DFT results

| compound | symmetry | case | functional | remark | result |
|---|---|---|---|---|---|
| hydroxylated monoclinic HfO2(001), with 7.6 bridging OH per nm² | - | reaction O-H* + (O)2Zr(NMe2)2* → (O)3Zr(NMe2)* + HNMe2 (later ligand exchange; following O-H* + Zr(NMe2)4 → O-Zr(NMe2)3* + HNMe2 and then O-H* + O-Zr(NMe2)3* → (O)2Zr(NMe2)2* + HNMe2; the grafted Zr is bonded to three O of the surface), 1.06 nm² cell | RPBE//r2SCAN+rVV10 | r2SCAN+rVV10 missed its lab check on barriers; may be largely strain | barrier height ΔE‡ 0.20 eV; E_a,rev (from adsorbed products) 1.34 eV; overall activation energy (maximum energy increase from any state to any later state, including desorption) 0.22 eV |
| Ta on W's site in amorphous W50Si20N30 | - | mean over sites | r²SCAN | a learned potential made the glass | Q_B(Ta) 1.53 e; V_B(Ta) 12.9 Å^3; local moment on the Ta atom 0 Bohr magnetons; nearest-neighbor distance of Ta 2.03 Å |
| loss of one H atom from adsorbed CH3NCH2 to the Pt(111) surface, leaving CH3NCH* and H* | - | - | optB88-vdW//rev-vdW-DF2 | not checked against measurements | Δ_rE for separately adsorbed species -0.25 eV |
| elementary step CH3CH2I* → CH3CHI* + H* on CH2CHCHCH2-covered Ru(0001) with 2.0 preadsorbed CH2CHCHCH2 per nm² | - | simulation cell of 1.02 nm² in the surface plane | RPBE//rev-vdW-DF2 | only an estimate, as no saddle converged; further bonds break past the saddle; the top lies below the separated reactants or products | forward barrier E_a,fwd, referenced to the adsorbed reactant 0.85 eV |
| α-Al2O3 | R-3c | defect pair of a La-on-Al substitution and Cu at an interstitial site (La_Al–Cu_i), charge 0, spin 1/2, about C1 symmetry, nucleus: O with 3 Al at 1.78 to 1.92 Å and 1 Cu at 1.95 Å, 1.95 Å from the atom with the most spin | HSE06 | this charge is never the stable one | integrated p spin density inside the atomic PAW sphere 0.102 electrons |
| CH3C(O)O adsorbed on Ir(100) | - | - | optB88-vdW//rev-vdW-DF2 | the same calculation in rev-vdW-DF2 missed its lab check | formation energy referenced to gas-phase CH4, H2O and H2 1.08 eV |
| an O vacancy holding one H in amorphous Sn-Zn oxide (Sn:Zn = 1:2) | - | mean over sites | DD-PBE0 + transition-state theory with r2SCAN prefactors | a learned potential made the glass; not checked against measurements | log10 hopping rate [s⁻¹], metal-bound H to OH, lowest-E_a hop, charge state +1, 100 °C 0.5; log10 hopping rate [s⁻¹], metal-bound H to OH, lowest-E_a hop, charge state +1, 250 °C 4.1; log10 hopping rate [s⁻¹], metal-bound H to OH, lowest-E_a hop, charge state +1, 400 °C 6.2 |
| bilayer of GaSe-type GaInS2 (S-In-Ga-S from the bottom) on HfSe2 midway between AbC AccA and AbC BaaB stacking | - | bottom-up stacking notation, uppercase anions, strained into a commensurate 1×1 cell | rev-vdW-DF2 | not checked against measurements; sensitive to the choice of valence shells | energy relative to AbC AccA stacking 20.22 meV per unit cell; van der Waals gap (distance between facing atomic planes) 3.149 Å |
| cubic Y2O3 | Ia-3 | defect pair of an Al-on-Y substitution and a Si-on-Y substitution (Al_Y–Si_Y), Q = +1 e, one Y site with CN = 6, d(Y–O) = 2.28 Å, the other with CN = 6, d(Y–O) = 2.25–2.33 Å | r²SCAN | - | Bader charge on a single O atom at 1.5 Å from the defect centre -1.51 e; Bader charge on a single O atom at 1.6 Å from the defect centre -1.58 e; q_Bader(O) at 2.6 Å from the defect centre (mean of 2 atoms, lower-valued of 2 distinct sets there) -1.60 e; q_Bader(O) for one atom 2.6 Å from the defect center (higher of 2 distinct values at this distance) -1.54 e; Bader charge on a single Y atom at 2.7 Å from the defect centre 2.21 e; Bader charge on a single O atom at 2.8 Å from the defect centre -1.52 e |
| hydroxylated (-111) face of monoclinic-phase ZrO2 bearing 4.5 bridging OH groups per square nanometer | - | surface Zr atom (bonded to 7 O, and to F of the adsorbate; 1.7 Å below the adsorbate-free surface's top heavy atom) beside intact adsorbed BF3, adsorbed at a surface density of 0.75 × 10¹⁴ per cm² | r2SCAN+rVV10 | a bond of the surface opens | shortest Zr-O bond distance 2.01 Å; length of the longest zirconium–oxygen bond 2.34 Å; surface–adsorbate Zr–F bond length 2.47 Å |
| wurtzite GaN co-doped with Zn (16.7% of cation sites) and Hf (16.7% of cation sites) | - | (0001) film, 0% biaxial strain, one Ga32Zn8Hf8N48 SQS, lowest-barrier unconstrained switching path found, 48 f.u. | r2SCAN+rVV10 | - | transition-state volume per cation 24.34 Å^3; c/a ratio in the transition-state geometry 1.624; calculated E_gap (at the transition state) 1.70 eV |
| the reaction C2H4* → CH2CH* + H* on Al-terminated D023-ZrAl3(110) | - | - | harmonic transition-state theory on rev-vdW-DF2 | this method missed its lab check on barriers | base-10 logarithm of the forward reaction rate constant in s⁻¹ at 200 °C 1.1; base-10 logarithm of the forward reaction rate constant in s⁻¹ at 300 °C 3.2; base-10 logarithm of the forward reaction rate constant in s⁻¹ at 400 °C 4.6; 300 °C reverse rate constant per site at unit coverages, log10(k/s⁻¹) 4.4; log10 of the reaction probability per gas-surface collision at 300 °C -4.7 |
| RP-phase Sr5Ti4O13 co-doped with 2 La at the Sr site and 2 Sc at the Ti site per 2 f.u. | - | lowest-energy configuration found, relaxed to zero stress, space group P-1 | r2SCAN+rVV10 | not checked against measurements | effective coordination number (ECoN) of La 8.5; greatest distance of any La atom from its ideal site 0.03 Å; mean distance between titanium and its coordinating neighbours 1.955 Å; shortest Ti–ligand distance 1.922 Å; effective coordination number (ECoN) of Ti 5.9; greatest distance of any Ti atom from its ideal site 0.12 Å |
| one In_N substitutional defect at 0.8 Å depth under the ε-TaN(10-11) surface with N termination | - | off-site relaxation of In | RPBE on rescaled rev-vdW-DF2 geometries | the same calculation in rev-vdW-DF2 missed its lab check on pure metals | ΔE_sub, N replaced by In, references gaseous InH3 − 3/2 H2 (for In) and gaseous NH3 − 3/2 H2 (for N) -0.60 eV |
| wurtzite AlN | P63mc | Pt on Al's site, charge +1, 2 unpaired electrons | r2SCAN + T-matrix | not checked against measurements; the defect's scattering is probably a little low; a charged defect's resonance can depend on the cell's size; leaves out scattering by the defect's spin or reorientation | lowest phonon resonance frequency (sharp or broad resonance) in the scattering phase shifts 2.3 THz |
| bare tetragonal SrTiO3(001), SrO-ended | - | recoil ejection of Sr from the surface, primary knock-on atom Sr, 0.19 Å deeper than the outermost atom, 8 Sr–O bonds to the slab, directed along the normal toward vacuum, 1.21 nm² cell, 0 K | r2SCAN+rVV10 on r2SCAN geometries | not checked against measurements | rigid dissociation energy for loss of neutral Sr (no atoms relaxed) 11.33 eV |
| 3C-SiC | F-43m | defect pair of a C-on-Si antisite defect and a N-on-C substitution (C_Si–N_C), 3C polytype, charge 0, C3v symmetry, local vibrational mode: the only one, mostly of atoms other than the defect's C and N, 2-fold degenerate, in a phonon gap | HSE06 at r2SCAN's lattice | its lab check passed, but had no case like this | harmonic vibrational wavenumber 724 cm⁻¹ |
| SnS-type monolayer Si2SeTe with Si and Se in the upper half and Si and Te in the lower half | - | lowest structure found in 2×2 supercell search, polar lattice, SG P1 | r2SCAN+rVV10 | not checked against measurements; only roughly relaxed, and may have returned to the polar or another known form | magnitude of the potential step across it 0.17 V; out-of-plane distance Δz between the two surface atomic planes 2.71 Å |
| cleavage of SiH2I2* into SiHI2* + H* on a NiSi2(111) slab terminated by Si and pre-covered by 7.8 CO per nm² | - | simulation cell of 1.15 nm² in the surface plane | optB88-vdW//rev-vdW-DF2 | the same calculation in rev-vdW-DF2 missed its lab check on clean surfaces' barriers; the surface itself rearranges; the layer rearranges into a lower form than its reference; the layer has a lower arrangement that the search missed; counts from the reactant's rearranged layer; the top may be too high, as its layer is in a higher form than the reactant's; the layer is metastable | forward barrier E_a,fwd, referenced to the adsorbed reactant 1.08 eV |
| monoclinic InGaZnO4 | P2/m | defect pair of a Hf-on-In substitution and F at an interstitial site (Hf_In–F_i), with an ordered cation distribution, In sublattice site surrounded by 6 O at 2.19 Å on average, net spin moment 1 μB when the charge is +1 and 0 μB when it is 0, in a metastable geometry when it is +1 | DD-r2SCAN | one vibration describes it poorly; from an extrapolated curve; such values missed their lab check | S (q = +1, from the q = 0 geometry) 50 |
| the reaction Rh(acac)(CO)2* → Rh(CO)2* + acac* on Rh(211) precovered with 11.2 B per nm² | - | 1.78 nm² cell, acac: acetylacetonate | optB88-vdW//rev-vdW-DF2 | the same calculation in rev-vdW-DF2 missed its lab check on clean surfaces' barriers; no saddle, and the path may rise further | energy of the highest point on the proposed path relative to the gas-phase reactant -2.48 eV |
| indium gallium oxide (amorphous, 1 In per 2 Ga) | - | O atom (neighbours Ga at 1.80 Å (which has 4 O), Ga at 1.92 Å (4 O), In at 2.22 Å (6 O); 3.12 Å from the defect) at an O vacancy (charge 0; the missing O was bonded to 3 Ga; nearest metals Ga at 1.5 Å, Ga at 1.6 Å, Ga at 2.6 Å, In at 3.1 Å and Ga at 3.4 Å) | LAK with a full core hole on r2SCAN geometries | such values missed their lab check; a learned potential made the glass | O K-edge XANES onset shift (same atom, with defect minus without) -0.47 eV; defect-induced shift of the same atom's O K-edge absorption centroid 0.07 eV |
| hydrogenated amorphous silicon, with 10% H (modelled as H12Si108) | - | one Kr atom | transition-state theory on r2SCAN on r2SCAN+rVV10 geometries | not checked against measurements; a learned potential made the glass; uncertain by an order of magnitude or more; a real film may be far more permeable; in some cells a lower path may be missing | log10 P (P in mol m⁻¹ s⁻¹ Pa⁻¹, dilute gas, 25 °C, median of 5 cells) -102.5; log10 P (P in mol m⁻¹ s⁻¹ Pa⁻¹, dilute gas, 200 °C, median of 5 cells) -70.0; log10 P (P in mol m⁻¹ s⁻¹ Pa⁻¹, dilute gas, 400 °C, median of 5 cells) -53.5 |
| hexagonal WC | P-6m2 | bound Br–vacancy pair, with the vacancy on the C site, | r²SCAN | not checked against measurements; the small cell strains the interstitial, raising its energy | log10 of the vacancy concentration per host atom required to trap 50% of the Br at 100 °C -101.7; log10 of the vacancy concentration per host atom required to trap 50% of the Br at 400 °C -56.1; log10 of the vacancy concentration per host atom required to trap 50% of the Br at 800 °C -34.9 |